DFT results

MnK3O3Br (P63/m) by r2SCAN => volumetric mass density 2.89 g/cm^3, cohesive energy Ec 3.90 eV per atom
Fe2BaP2 (I4/mmm) by PBE => volumetric mass density 5.76 g/cm^3, E_compound − E_competing phases -134 meV/atom, cohesive energy Ec 4.58 eV per atom, DOS at EF 0.53 per eV per atom
PbAuPd (Pnma) by r2SCAN => volumetric mass density 14.05 g/cm^3, cohesive energy Ec 3.56 eV per atom, DOS at EF 0.347 per eV per atom
CrKBr3 (Cc) by r²SCAN+U+rVV10 => volumetric mass density 3.77 g/cm^3, E_compound − E_competing phases 20 meV/atom
K2LiScH6 (Fm-3m) by r2SCAN => volumetric mass density 1.62 g/cm^3, E_compound − E_competing phases 58 meV/atom, cohesive energy Ec 2.52 eV per atom
TaTiLaO6 (C2) by r2SCAN => volumetric mass density 6.66 g/cm^3, E_compound − E_competing phases 23 meV/atom, cohesive energy Ec 7.19 eV per atom
FeCr2Se4 (C2/m) by r2SCAN => volumetric mass density 5.76 g/cm^3 [experiment: density 5.71 g/cm³ (monoclinic, NiAs-related, X-ray)]
NiMnI2 (P-4m2) by r²SCAN+rVV10 => volumetric mass density 5.95 g/cm^3, E_compound − E_competing phases 434 meV/atom, cohesive energy Ec 2.99 eV per atom
trilithium niobate (Imma) by r2SCAN => volumetric mass density 3.13 g/cm^3, E_compound − E_competing phases 39 meV/atom, cohesive energy Ec 5.40 eV per atom
VNb4Rb5O15 (P1) by r²SCAN+rVV10 => volumetric mass density 4.71 g/cm^3, cohesive energy Ec 5.85 eV per atom
CsSb2F11 (P21/c) by r²SCAN+rVV10 => volumetric mass density 4.35 g/cm^3, E_compound − E_competing phases -7 meV/atom, cohesive energy Ec 3.83 eV per atom
Fe4O5 (Cmcm) by r2SCAN => volumetric mass density 5.73 g/cm^3, E_compound − E_competing phases 90 meV/atom, cohesive energy Ec 5.16 eV per atom, DOS at EF 0.23 per eV per atom
Pd3Sb (I-4) by r2SCAN => volumetric mass density 10.75 g/cm^3, E_compound − E_competing phases 52 meV/atom, cohesive energy Ec 4.09 eV per atom, DOS at EF 0.33 per eV per atom
MnHfTaO6 (Pc) by PBE => volumetric mass density 7.93 g/cm^3, cohesive energy Ec 6.80 eV per atom
Tl2Cu2ZrTe4 (P42/mcm) by r2SCAN => volumetric mass density 6.94 g/cm^3, cohesive energy Ec 3.48 eV per atom
Ga2Fe (P42/mmc) by r2SCAN => volumetric mass density 7.12 g/cm^3, cohesive energy Ec 3.50 eV per atom, DOS at EF 0.318 per eV per atom